Q: What does r²SCAN+D4 give for BiSbSeTe2 in Pm?
A: The computed max. energy gap near EF is 0.387 eV and the computed energy separation between the highest filled and lowest empty states is 0.387 eV.